DFT results

Crystal	Space group	System	Method	Result	experiment
Co2SiSe3	P21	-	r2SCAN+rVV10	density ρ 6.90 g/cm^3; energy relative to competing phases 126 meV per atom; energy of cohesion 4.11 eV per atom; DOS(EF) 0.03 per eV per atom	-
Pb2WO5	C2/c	-	r2SCAN	density ρ 9.61 g/cm^3; energy relative to competing phases 41 meV per atom; energy of cohesion 5.31 eV per atom	-
CaCu5-type lanthanum pentanickel	P6/mmm	-	PBE	density ρ 8.32 g/cm^3; energy relative to competing phases -45 meV per atom; energy of cohesion 4.95 eV per atom; DOS(EF) 0.84 per eV per atom	density = 8.3 g/cm³ (298 K, as-cast)
WMo2B2	Cmmm	-	r2SCAN	density ρ 11.55 g/cm^3; energy relative to competing phases 52 meV per atom; energy of cohesion 6.69 eV per atom; DOS(EF) 0.45 per eV per atom	-
WCoSi	Pnma	without spin polarization	r2SCAN	density ρ 12.14 g/cm^3; energy of cohesion 6.09 eV per atom; DOS(EF) 0.51 per eV per atom	-
Ba2CrP2	Ibam	-	r2SCAN	density ρ 4.50 g/cm^3; energy of cohesion 3.84 eV per atom; DOS(EF) 0.546 per eV per atom	-
V6Cr3B2C7	Amm2	-	PBE	density ρ 5.93 g/cm^3; energy relative to competing phases 53 meV per atom; energy of cohesion 6.66 eV per atom; DOS(EF) 0.52 per eV per atom	-
SmAgSe2	R-3m	-	r2SCAN+rVV10	density ρ 7.04 g/cm^3; energy relative to competing phases 51 meV per atom	-
LaFeRh4	Cmmm	-	PBE	density ρ 9.76 g/cm^3; energy relative to competing phases 84 meV per atom; energy of cohesion 5.63 eV per atom; DOS(EF) 1.23 per eV per atom	-
UVC2	Pnma	-	r2SCAN+rVV10	density ρ 11.01 g/cm^3; energy relative to competing phases -47 meV per atom; energy of cohesion 7.08 eV per atom; DOS(EF) 0.78 per eV per atom	-
LaAlCO	P4/nmm	-	r2SCAN+D4	density ρ 5.37 g/cm^3; energy relative to competing phases 104 meV per atom	-
GdCl	R-3m	-	r2SCAN	density ρ 5.42 g/cm^3; energy relative to competing phases -6 meV per atom; energy of cohesion 4.44 eV per atom; DOS(EF) 0.20 per eV per atom	-